Simulation summary

Zn-Hf co-doped h-BN-like GaN (16.7% Zn, 16.7% Hf of cation sites), constrained to be planar (film constrained in plane to the (0001) net of the wurtzite phase, equibiaxial strain -2%, alloy modeled by one Ga32Zn8Hf8N48 SQS) was studied in HSE06 on r2SCAN+rVV10 geometries (remark: not checked against measurements), where its highest filled level relative to the wurtzite film's (aligned at the anions) equals -0.05 eV and its lowest empty level relative to the wurtzite film's (aligned at the anions) equals -0.07 eV.

Mg-Hf co-doped h-BN-like AlN (8.33% Mg, 8.33% Hf of cation sites), constrained to be planar (film constrained in plane to the (0001) net of the wurtzite phase, equibiaxial strain +1%, alloy modeled by one Al40Mg4Hf4N48 SQS) was studied in HSE06 on r2SCAN+rVV10 geometries (remark: not checked against measurements), where its highest filled level relative to the wurtzite film's (aligned at the anions) equals 1.06 eV and its lowest empty level relative to the wurtzite film's (aligned at the anions) equals 0.24 eV.

Within HSE06 on r2SCAN+rVV10 geometries, layered hexagonal (held flat) GaN with Zn on 16.7% of the cation sites and Si on 16.7% of the cation sites (clamped to the wurtzite phase's (0001) plane at +2% biaxial strain, one quasi-random Ga32Zn8Si8N48 cell) (remark: not checked against measurements) is found to have a highest filled level relative to the wurtzite film's (aligned at the anions) of 0.08 eV and a lowest empty level relative to the wurtzite film's (aligned at the anions) of 0.18 eV.

Within HSE06 on r2SCAN+rVV10 geometries, Zn-Zr co-doped h-BN-like AlN (8.33% Zn, 8.33% Zr of cation sites), constrained to be planar (film constrained in plane to the (0001) net of the wurtzite phase, equibiaxial strain -2%, alloy modeled by one Al40Zn4Zr4N48 SQS) (remark: not checked against measurements) is found to have a highest filled level relative to the wurtzite film's (aligned at the anions) of 1.09 eV and a lowest empty level relative to the wurtzite film's (aligned at the anions) of 0.51 eV.

Within HSE06 on r2SCAN+rVV10 geometries, Zn-Ti co-doped h-BN-like AlN (16.7% Zn, 16.7% Ti of cation sites), constrained to be planar (film constrained in plane to the (0001) net of the wurtzite phase, equibiaxial strain -1%, alloy modeled by one Al32Zn8Ti8N48 SQS) (remark: not checked against measurements) is found to have a highest filled level relative to the wurtzite film's (aligned at the anions) of 0.59 eV and a lowest empty level relative to the wurtzite film's (aligned at the anions) of -0.19 eV.